Computed values

r²SCAN+rVV10 run on amorphous Al2O3 with a surface OH density of 7.2 nm⁻², surface O atom (bonded to 3 Al; accepting an H bond from N; 2.5 Å below the adsorbate-free surface's top heavy atom) beside reacted ZrCp(NMe2)3 (turned into C11H24N3Zr (with H from the slab, on O)), coverage 0.45 per nm² (remark: one small patch, and a learned potential made the glass; the surface is metastable, as it has a lower form; other products may be lower) finished: minimum O–Al bond length = 1.75 Å, longest O–Al bond length = 2.27 Å, H···A contact length of the accepted hydrogen bond (D = N) = 1.86 Å
binary-encounter-Bethe (BEB) theory on G0W0 levels//ωB97X-D3(BJ) run on gaseous Co(SiCl3)(CO)2, name: dicarbonyl(trichlorosilyl)cobalt (remark: not checked against measurements; a ground state's spin is unsure) finished: total electron-impact ionization cross section at 10 eV = 0.271 Å², total electron-impact ionization cross section at 12 eV = 1.02 Å², total electron-impact ionization cross section at 15 eV = 3.32 Å², total electron-impact ionization cross section at 20 eV = 7.67 Å², total electron-impact ionization cross section at 30 eV = 14.4 Å², total electron-impact ionization cross section at 50 eV = 20.4 Å²
r²SCAN+rVV10 with HSE06 band edges run on rocksalt PbSe, Ta_{Pb}, with the pure elements as reservoirs (remark: not checked against measurements) finished: midgap formation energy = 0.21 eV, most stable charge state with the Fermi level at midgap = 3 e
r2SCAN run on Cu (Fm-3m), ordered alloy with Cd on 1 of 16 Cu sites, neutral Cu15Cd cell of symmetry Im-3m finished: lattice constant a_avg expressed for the parent unit cell = 3.628 Å
HSE06-D3(BJ)//r²SCAN+rVV10 run on HfF4(100) with a single extra HfF4 formula unit, reaction Hf* + 4 F* + 3 HCOOH(g) → HfF(HCOO)3(g) + 3 HF(g) at the added Hf atom (originally bonded to 6 F), 1.52 nm² cell (remark: r2SCAN+rVV10 missed its lab check on which materials etch) finished: overall ΔE per removed atom = 2.17 eV
RPBE on r²SCAN geometries run on ZrB2 (P6/mmm), interstitial Si (remark: not checked against measurements; may not be converged with the cell's size; it pushes an atom of B off its site) finished: dissolution energy of Si, referenced to bulk Si = 7.12 eV
LAK on r²SCAN geometries run on amorphous 1:1:2 indium-gallium-zinc oxide, Ga atom (bonded to 4 O; 2.69 Å from the defect) at interstitial H (charge -1; as a hydroxyl; nearest metals Zn at 2.5 Å, Ga at 2.5 Å, Zn at 2.6 Å, Ga at 2.7 Å and Zn at 2.8 Å) (remark: such values missed their lab check; a learned potential made the glass; metals trap two of the electrons, and in HSE06 such forms are almost never as stable as charge +1; includes a lasting rearrangement of the glass) finished: NQCC C_Q for Ga-71 = 22.2 MHz
ωB97M-V//ωB97X-D3(BJ) run on the gas-phase abstraction Mo((CH3)3CN)2Cl2 + CH3 → Mo(CH3C(CH2)(CH3)N)((CH3)3CN)Cl2 + CH4 (remark: this method missed its lab check on transition metals' reaction enthalpies; a species has a lower, rearranged form) finished: reaction enthalpy ΔHr (298 K) = -10.1 kJ mol⁻¹, Gibbs free energy change for the reaction at 100 °C and 1 bar = -11.8 kJ mol⁻¹, Gibbs free energy change for the reaction at 200 °C and 1 bar = -12.1 kJ mol⁻¹, Gibbs free energy change for the reaction at 300 °C and 1 bar = -12.5 kJ mol⁻¹, Gibbs free energy change for the reaction at 400 °C and 1 bar = -12.8 kJ mol⁻¹